Simulation summary

| Formula | System | Theory | Remark | Result |
|---|---|---|---|---|
| amorphous InGaZnO4 with a low mass density of 4.75 g cm⁻³ | O atom (bonded to 2 In and 2 Zn; 3.29 Å from the defect) at interstitial H (charge -1; as a hydroxyl; nearest metals Ga at 2.4 Å, Zn at 2.5 Å, In at 2.5 Å, Zn at 3.0 Å and In at 3.0 Å) | r²SCAN | such values missed their lab check; a learned potential made the glass; it may ionize in a larger cell; metals trap two of the electrons, and in HSE06 such forms are almost never as stable as charge +1 | C_Q (e²qQ/h) of ¹⁷O 2.80 MHz; quadrupole asymmetry parameter η 0.48 |
| non-crystalline In-Ga oxide of metal composition In:Ga = 1:5 | O atom (bonded to 3 Ga; 3.09 Å from the defect) at interstitial H (charge -1; as a hydroxyl; nearest metals Ga at 2.6 Å, Ga at 2.6 Å, Ga at 2.7 Å, Ga at 2.8 Å and Ga at 2.8 Å) | r²SCAN | such values missed their lab check; a learned potential made the glass; metals trap two of the electrons, and in HSE06 such forms are almost never as stable as charge +1; includes a lasting rearrangement of the glass | C_Q (e²qQ/h) of ¹⁷O -3.91 MHz; quadrupole asymmetry parameter η 0.70 |
| Ga2O3 in the amorphous phase | O atom (bonded to 3 Ga at 1.85 to 1.99 Å), defect-free, melt-quenched sample 2 | HSE06 on r²SCAN geometries | such values missed their lab check; a learned potential made the glass | C_Q (e²qQ/h) of ¹⁷O 5.19 MHz |
| amorphous multicomponent oxide with In, Ga and Zn cations in a mole ratio of 1:1:2 | O atom (bonded to 1 Ga and 2 Zn; 3.43 Å from the defect) at an O vacancy (charge 0; the missing O was bonded to 2 In and 2 Zn; nearest metals Zn at 1.7 Å, In at 1.8 Å, In at 2.5 Å, Zn at 2.6 Å and Zn at 3.5 Å) | r²SCAN | such values missed their lab check; a learned potential made the glass | C_Q (e²qQ/h) of ¹⁷O 4.92 MHz; quadrupole asymmetry parameter η 0.55 |